First-principles data

NbWGe2Si2 in C2/m by DFT-HSE06 -> calculated band gap 0.00 eV
Mo3Ni in Pm-3n by SOGGA -> calculated band gap 0.00 eV
Mg₃ZnSe₄ in I4̄2m, #121 by HISS -> calculated band gap 3.77 eV
Ga₃NP₂ in I4̄m2, #119, uniaxial strain ∥ [001]: -3%, transverse dimensions constant by DFT-HSE06 -> calculated band gap 1.29 eV
CsSrCO3F in P-6m2 by DFT-HSE06 -> calculated band gap 6.06 eV
SrAl₂S₄ in I422, #97 by HISS -> calculated band gap 5.44 eV
FrKF₂ in R3̄m, #166, (0001) plane strained biaxially by -2.4% by DFT-HSE06 -> calculated band gap 6.99 eV
Cu3Al3SiSe8 in P-4 by evGW@r2SCAN -> calculated band gap 2.58 eV